{"compound": "amorphous indium gallium zinc oxide with an atomic ratio of In:Ga:Zn = 2:1:3", "system": "Ga atom (bonded to 5 O at 1.88 to 2.07 Å), defect-free, quenched sample 2", "method": "HSE06 on r2SCAN geometries", "remark": "such values missed their lab check; a learned potential made the glass", "C_Q(⁷¹Ga) [MHz]": 7.7}
{"compound": "amorphous In-Ga-Zn oxide (In:Ga:Zn = 1:1:2)", "system": "Ga atom (bonded to 4 O; 3.84 Å from the defect) at an O vacancy holding one H (charge -1; as H on metal; the missing O was bonded to 1 Ga and 2 Zn; nearest metals Zn at 1.6 Å, Zn at 1.9 Å, Ga at 2.0 Å, Zn at 2.9 Å and Ga at 3.3 Å)", "method": "HSE06 on r2SCAN geometries", "remark": "such values missed their lab check; a learned potential made the glass; it may ionize in a larger cell; metals trap two of the electrons, and in HSE06 such forms are almost never as stable as charge +1; the sign means little, as η is near 1", "C_Q(⁷¹Ga) [MHz]": 22.7}
{"compound": "gallium zinc oxide (amorphous, 5 Ga per 1 Zn)", "system": "Ga atom (bonded to 4 O; to 5 O without the defect; 3.23 Å from the defect) at an O vacancy (charge +2; the missing O was bonded to 3 Ga and 1 Zn; nearest metals Ga at 1.9 Å, Zn at 2.4 Å, Ga at 2.4 Å, Ga at 2.5 Å and Ga at 3.2 Å)", "method": "HSE06 on r2SCAN geometries", "remark": "such values missed their lab check; a learned potential made the glass", "C_Q(⁷¹Ga) [MHz]": -19.7}
{"compound": "non-crystalline InGaZnO4 formed by cooling at 3 kelvin per picosecond", "system": "Ga atom (bonded to 4 O at 1.81 to 1.88 Å), defect-free, quenched sample 2", "method": "LAK on r2SCAN geometries", "remark": "such values missed their lab check; a learned potential made the glass", "C_Q(⁷¹Ga) [MHz]": 18.6}
{"compound": "amorphous indium gallium zinc oxide with an atomic ratio of In:Ga:Zn = 2:2:1", "system": "Ga atom (bonded to 4 O; 3.30 Å from the defect) at interstitial H (charge -1; as a hydroxyl; nearest metals In at 2.6 Å, In at 2.6 Å, In at 2.8 Å, Zn at 3.1 Å and In at 3.2 Å)", "method": "LAK on r2SCAN geometries", "remark": "such values missed their lab check; a learned potential made the glass; metals trap two of the electrons, and in HSE06 such forms are almost never as stable as charge +1; includes a lasting rearrangement of the glass", "C_Q(⁷¹Ga) [MHz]": -18.2}
{"compound": "indium gallium oxide (amorphous, 3 In per 1 Ga)", "system": "Ga atom (bonded to 4 O; 2.73 Å from the defect) at an O vacancy (charge 0; the missing O was bonded to 1 In and 2 Ga; nearest metals Ga at 1.5 Å, In at 1.9 Å, Ga at 2.4 Å, Ga at 2.7 Å and Ga at 3.5 Å)", "method": "r²SCAN", "remark": "such values missed their lab check; a learned potential made the glass", "C_Q(⁷¹Ga) [MHz]": -12.5, "quadrupolar asymmetry": 0.51}
{"compound": "amorphous indium gallium zinc oxide with an atomic ratio of In:Ga:Zn = 3:1:1", "system": "Ga atom (bonded to 4 O; 3.21 Å from the defect) at an O vacancy (charge 0; the missing O was bonded to 2 In and 1 Zn; nearest metals In at 1.3 Å, In at 2.2 Å, Zn at 2.8 Å, Ga at 3.2 Å and In at 3.5 Å)", "method": "LAK on r2SCAN geometries", "remark": "such values missed their lab check; a learned potential made the glass; includes a lasting rearrangement of the glass", "C_Q(⁷¹Ga) [MHz]": -15.3}
{"compound": "amorphous indium gallium zinc oxide with an atomic ratio of In:Ga:Zn = 1:1:4", "system": "Ga atom (bonded to 5 O; 3.82 Å from the defect) at an O vacancy holding one H (charge -1; as H on metal; the missing O was bonded to 1 Ga and 2 Zn; nearest metals Zn at 1.6 Å, Zn at 1.7 Å, Zn at 2.1 Å, Zn at 2.2 Å and Zn at 3.3 Å)", "method": "LAK on r2SCAN geometries", "remark": "such values missed their lab check; a learned potential made the glass; it may ionize in a larger cell; metals trap two of the electrons, and in HSE06 such forms are almost never as stable as charge +1; includes a lasting rearrangement of the glass", "C_Q(⁷¹Ga) [MHz]": 11.2}
{"compound": "gallium zinc oxide (amorphous, 1 Ga per 5 Zn)", "system": "Ga atom (bonded to 4 O; 3.99 Å from the defect) at an O vacancy holding two H (charge 0; as two H on metals; the missing O was bonded to 2 Ga and 1 Zn; nearest metals Ga at 1.7 Å, Zn at 1.9 Å, Ga at 2.9 Å, Zn at 3.4 Å and Zn at 3.6 Å)", "method": "HSE06 on r2SCAN geometries", "remark": "such values missed their lab check; a learned potential made the glass; includes a lasting rearrangement of the glass", "C_Q(⁷¹Ga) [MHz]": 21.8}
{"compound": "amorphous Ga2O3", "system": "Ga atom (with a share of the trapped electrons; neighbours O at 1.88, 1.96, 1.97 and 2.18 Å; nearest metal Ga at 2.41 Å; 3.43 Å from the defect) at interstitial H (charge -1; as a hydroxyl; nearest metals Ga at 2.2 Å, Ga at 2.7 Å, Ga at 3.0 Å, Ga at 3.2 Å and Ga at 3.3 Å)", "method": "r²SCAN", "remark": "such values missed their lab check; a learned potential made the glass; metals trap two of the electrons, and in HSE06 such forms are almost never as stable as charge +1; includes a lasting rearrangement of the glass", "C_Q(⁷¹Ga) [MHz]": -26.4, "quadrupolar asymmetry": 0.40}
{"compound": "indium gallium oxide (amorphous, 2 In per 1 Ga)", "system": "Ga atom (bonded to 5 O; 3.13 Å from the defect) at an O vacancy holding two H (charge 0; as two H on metals; the missing O was bonded to 3 In and 1 Ga; nearest metals Ga at 1.9 Å, In at 2.2 Å, In at 2.3 Å, In at 2.5 Å and In at 3.4 Å)", "method": "r²SCAN", "remark": "such values missed their lab check; a learned potential made the glass; the sign means little, as η is near 1", "C_Q(⁷¹Ga) [MHz]": 12.3, "quadrupolar asymmetry": 0.96}
{"compound": "amorphous indium gallium zinc oxide with an atomic ratio of In:Ga:Zn = 1:3:2", "system": "Ga atom (bonded to 4 O at 1.82 to 1.86 Å) (the 3rd highest in coupling of 3 such), defect-free, quenched sample 7", "method": "LAK on r2SCAN geometries", "remark": "such values missed their lab check; a learned potential made the glass; the sign means little, as η is near 1", "C_Q(⁷¹Ga) [MHz]": -14.2}